First-principles data

- Li2MgHgI6 (R3): r2SCAN+rVV10 hole mass (in the ab plane) 3.4 m_e, hole mass (along c) 0.51 m_e
- monoclinic In2Cu2Se3S (C2): r2SCAN hole mass (at 19° from the normal to the ab plane) 0.71 m_e, hole mass (along b) 0.92 m_e, hole mass (at 19° from a) 1.1 m_e
- tetragonal Nb2Na2O5Cl2 (I4/mmm): r2SCAN hole mass (in the ab plane) 1.1 m_e
- monoclinic V2YCaO6 (P21): r2SCAN+U hole mass (along b) 3.0 m_e, hole mass (along a) 7.0 m_e
- Yb2HfH8 (Imm2): r2SCAN hole mass (along c) 4.2 m_e, hole mass (along a) 4.8 m_e, hole mass (along b) 10 m_e
- trigonal Al2Mg2Te2S3 (P-3m1): r2SCAN+rVV10 hole mass (in the ab plane) 0.55 m_e, hole mass (along c) 6.9 m_e
- triclinic Er(IO3)3·2H2O (P-1): r2SCAN+rVV10 hole mass (at 13° from [1−11]) 5.0 m_e, hole mass (at 8° from [1−1−1]) 6.6 m_e, hole mass (at 16° from [110]) 20 m_e
- KZrPS5 (C2/m): r2SCAN+rVV10 hole mass (along b) 1.9 m_e, hole mass (at 27° from c) 5.2 m_e, hole mass (at 14° from [101]) 7.4 m_e
- monoclinic Mo2Fe2KO10H3 (C2/m): r2SCAN+U hole mass (along a) 6.8 m_e, hole mass (along b) 15 m_e
- monoclinic Mn3SbP4O16 (Pm): r2SCAN+U hole mass (along b) 7.2 m_e
- ZnIn2SnAs4 (I-42m): r2SCAN+rVV10 hole mass (in the ab plane) 0.39 m_e, hole mass (along c) 0.40 m_e
- monoclinic K3BSe3 (C2/c): r2SCAN+rVV10 hole mass (along b) 1.6 m_e, hole mass (along a) 1.9 m_e, hole mass (normal to the ab plane) 8.7 m_e